θ-aluminum(III) oxide, nitrogen replacing oxygen (N_O), on O bonded to 3 Al at 1.83 Å on average, magnetization 0 μB per cell at charge +3 and 1 μB per cell at charge +2 / r2SCAN meta-GGA (remark: it has rearranged away from the named sites; the same atoms are lower as another defect; one charge would lose its carrier to a band; such energies were too low in their lab check) / vertical PL energy, conduction band electron captured by the defect at q = +3: 1.13 eV / vertical optical ionization energy, hole to the valence band, initial charge state +3: 4.44 eV
4H-carborundum in P6_3mc, germanium replacing silicon next to hydrogen in an interstitial position (Ge_Si–H_i), Si(k) site, total magnetization 1 μ_B (q = 0) and 0 μ_B (q = -1) / HISS (remark: one charge is never the lowest (negative U); the pair isn't bound at some charges; such values missed their lab check) / vertical PL energy, conduction band electron captured by the defect at q = 0: 1.37 eV / vertical optical ionization energy, electron to the conduction band, initial charge state -1: 2.94 eV / vertical emission energy for radiative capture of a hole by the defect in charge state -1: 0.74 eV / vertical optical ionization energy, hole to the valence band, initial charge state 0: 2.32 eV
m-zirconium(IV) oxide, gallium replacing zirconium (Ga_Zr), overall spin moment 2 μB when the defect charge is +1, 1 μB when it is 0, metastable arrangement when it is +1 / HISS (remark: the same atoms are lower as another defect; such values missed their lab check) / vertical PL energy, conduction band electron captured by the defect at q = +1: 3.78 eV
wurtzite aluminium nitride, titanium replacing aluminum next to hydrogen in an interstitial position (Ti_Al–H_i), overall spin moment 0 μB when the defect charge is +2, 1 μB when it is +1, metastable arrangement when it is +1 / r2SCAN meta-GGA (remark: one charge is never the lowest (negative U); the pair isn't bound at some charges; such energies were too low in their lab check) / vertical PL energy, conduction band electron captured by the defect at q = +2: 1.38 eV / vertical optical ionization energy, electron to the conduction band, initial charge state +1: 2.99 eV / vertical emission energy for radiative capture of a hole by the defect in charge state +1: 1.92 eV / vertical optical ionization energy, hole to the valence band, initial charge state +2: 3.53 eV
3C-gallium monophosphide, vacant phosphorus site (Va_P), total magnetic moment 0 μB for q = +1 and 1 μB for q = 0 / HISS (remark: one charge is never the lowest (negative U); such values missed their lab check) / vertical PL energy, conduction band electron captured by the defect at q = +1: 0.52 eV / vertical optical ionization energy, electron to the conduction band, initial charge state 0: 1.40 eV / vertical emission energy for radiative capture of a hole by the defect in charge state 0: 1.14 eV / vertical optical ionization energy, hole to the valence band, initial charge state +1: 2.02 eV
hexagonal La2O3 in P-3m1, C on O's site, net spin 0 μB at charge +6 and 1 μB at charge +5, in a metastable form at charge +6 / DD-r²SCAN (remark: one charge is never the lowest (negative U); an unsure charge correction; such values missed their lab check) / vertical PL energy, conduction band electron captured by the defect at q = +6: 1.16 eV / vertical optical ionization energy, electron to the conduction band, initial charge state +5: 5.14 eV
alpha-quartz SiO2 in P3221, Al on Si's site next to a vacancy of O, net spin 0 μB at charge +1 and 1 μB at charge 0, in a metastable form at charge +1 / HSE06 hybrid DFT (remark: it has rearranged away from the named sites; one charge is never the lowest (negative U); such energies were too low in their lab check) / vertical PL energy, conduction band electron captured by the defect at q = +1: 1.22 eV / vertical optical ionization energy, electron to the conduction band, initial charge state 0: 7.07 eV / vertical emission energy for radiative capture of a hole by the defect in charge state 0: 0.75 eV / vertical optical ionization energy, hole to the valence band, initial charge state +1: 6.61 eV
C-type yttrium sesquioxide, nitrogen replacing oxygen (N_O), overall spin moment 1 μB when the defect charge is +4, 2 μB when it is +3, metastable arrangement when it is +3 / HISS (remark: it has rearranged away from the named sites; one charge is never the lowest (negative U); a lower electronic state was found; the host also self-traps holes; such values missed their lab check) / vertical emission energy for radiative capture of a hole by the defect in charge state +3: 2.31 eV / vertical optical ionization energy, hole to the valence band, initial charge state +4: 4.58 eV
diamond cubic Si in Fd-3m, Al on Si's site next to interstitial Ni, net spin 1 μB at charge 0 and 0 μB at charge -1 / r2SCAN meta-GGA (remark: such energies were too low in their lab check) / vertical PL energy, conduction band electron captured by the defect at q = 0: 0.28 eV / vertical optical ionization energy, electron to the conduction band, initial charge state -1: 0.47 eV / vertical emission energy for radiative capture of a hole by the defect in charge state -1: 0.31 eV / vertical optical ionization energy, hole to the valence band, initial charge state 0: 0.49 eV
wurtzite GaN in P63mc, As on N's site next to a vacancy of N, net spin 0 μB at charge +1 and 1 μB at charge 0, in a metastable form at charge +1 / DD-r²SCAN (remark: such values missed their lab check) / vertical PL energy, conduction band electron captured by the defect at q = +1: 0.10 eV / vertical optical ionization energy, electron to the conduction band, initial charge state 0: 1.66 eV / vertical emission energy for radiative capture of a hole by the defect in charge state 0: 2.03 eV / vertical optical ionization energy, hole to the valence band, initial charge state +1: 3.59 eV
cubic diindium trioxide, cadmium replacing indium (Cd_In), on In bonded to 6 O at 2.19 Å on average, magnetization 1 μB per cell at charge 0 and 0 μB per cell at charge -1 / r2SCAN meta-GGA (remark: such energies were too low in their lab check) / vertical PL energy, conduction band electron captured by the defect at q = 0: 0.58 eV
beta-Ga2O3 in C2/m, Zr on Ga's site next to a vacancy of O, on the Ga site with 6 O neighbours at a mean 2.00 Å and the O site with 3 Ga neighbours at a mean 1.87 Å, net spin 1 μB at charge +2 and 0 μB at charge +1, in a metastable form at charge +2 / HISS (remark: one charge is never the lowest (negative U); the pair isn't bound at some charges; the host also self-traps holes; such values missed their lab check) / vertical emission energy for radiative capture of a hole by the defect in charge state +1: 0.74 eV / vertical optical ionization energy, hole to the valence band, initial charge state +2: 3.84 eV